{"compound": "trigonal intermetallic Re14RuOs", "space_group": "P3m1, #156", "method": "time-dependent r2SCAN", "main peak position of the TDDFT energy-loss function [eV]": 28.8}
{"compound": "V2Os7C", "space_group": "P-3m1", "method": "time-dependent r2SCAN", "main peak position of the TDDFT energy-loss function [eV]": 30.2}
{"compound": "cubic intermetallic W4Re3Ru", "space_group": "Im-3m, #229", "method": "time-dependent r2SCAN", "main peak position of the TDDFT energy-loss function [eV]": 27.0}
{"compound": "3C-SiC", "method": "time-dependent r2SCAN", "main peak position of the TDDFT energy-loss function [eV]": 22.5}
{"compound": "tetragonal Be2Si8C9", "space_group": "P-4m2, #115", "method": "time-dependent r2SCAN", "main peak position of the TDDFT energy-loss function [eV]": 22.6}
{"compound": "orthorhombic intermetallic RhIr2", "space_group": "Immm, #71", "method": "time-dependent r2SCAN", "main peak position of the TDDFT energy-loss function [eV]": 34.2}
{"compound": "orthorhombic rhenium iridium boride (Re2IrB6)", "space_group": "Cmcm, #63", "method": "time-dependent r2SCAN", "main peak position of the TDDFT energy-loss function [eV]": 27.6}
{"compound": "hexagonal ReW2B2C2", "space_group": "P6_3mc, #186", "method": "time-dependent r2SCAN", "main peak position of the TDDFT energy-loss function [eV]": 27.8}
{"compound": "hexagonal tungsten osmium boride (WOsB4)", "space_group": "P-6m2, #187", "method": "time-dependent r2SCAN", "main peak position of the TDDFT energy-loss function [eV]": 26.7}
{"compound": "hexagonal Al3BC", "space_group": "P6_3cm, #185", "method": "time-dependent r2SCAN", "main peak position of the TDDFT energy-loss function [eV]": 18.6}
{"compound": "V3S5", "space_group": "C2/m", "method": "time-dependent r2SCAN", "main peak position of the TDDFT energy-loss function [eV]": 21.9}
{"compound": "tetragonal Be2Si3C4", "space_group": "P-4m2, #115", "method": "time-dependent r2SCAN", "main peak position of the TDDFT energy-loss function [eV]": 22.8}
{"compound": "orthorhombic rhenium iridium boride (ReIrB2)", "space_group": "Imm2, #44", "method": "time-dependent r2SCAN", "main peak position of the TDDFT energy-loss function [eV]": 28.5}
{"compound": "hexagonal intermetallic Re3Os4Pt", "space_group": "P-6m2, #187", "method": "time-dependent r2SCAN", "main peak position of the TDDFT energy-loss function [eV]": 30.5}
{"compound": "Li11Nb12O36", "space_group": "P1", "method": "time-dependent r2SCAN", "main peak position of the TDDFT energy-loss function [eV]": 25.0}
{"compound": "monoclinic BeB6C", "space_group": "C2/m, #12", "method": "time-dependent r2SCAN", "main peak position of the TDDFT energy-loss function [eV]": 25.0}
{"compound": "cubic intermetallic ReIrBe2", "space_group": "Fm-3m, #225", "method": "time-dependent r2SCAN", "main peak position of the TDDFT energy-loss function [eV]": 25.4}
{"compound": "hexagonal intermetallic MoRe3Os4", "space_group": "P-6m2, #187", "method": "time-dependent r2SCAN", "main peak position of the TDDFT energy-loss function [eV]": 29.3}
{"compound": "B3 BeS", "method": "time-dependent r2SCAN", "main peak position of the TDDFT energy-loss function [eV]": 21.5}
{"compound": "Re3Ru4Pt", "space_group": "P-6m2", "method": "time-dependent r2SCAN", "main peak position of the TDDFT energy-loss function [eV]": 30.2}
{"compound": "hexagonal rhenium ruthenium boride (Re5RuB12)", "space_group": "P-62m, #189", "method": "time-dependent r2SCAN", "main peak position of the TDDFT energy-loss function [eV]": 27.4}
{"compound": "Tc7Ir", "space_group": "P-6m2", "method": "time-dependent r2SCAN", "main peak position of the TDDFT energy-loss function [eV]": 28.7}
{"compound": "trigonal lithium ruthenium nitride (LiRu8N)", "space_group": "P3m1, #156", "method": "time-dependent r2SCAN", "main peak position of the TDDFT energy-loss function [eV]": 30.5}
{"compound": "FeGeS", "space_group": "Pmn21", "method": "time-dependent r2SCAN", "main peak position of the TDDFT energy-loss function [eV]": 21.9}
{"compound": "hexagonal tungsten iridium boride (WIrB4)", "space_group": "P-6m2, #187", "method": "time-dependent LDA", "main peak position of the TDDFT energy-loss function [eV]": 27.0}
{"compound": "AlS", "space_group": "Pnnm", "method": "time-dependent r2SCAN", "main peak position of the TDDFT energy-loss function [eV]": 17.3}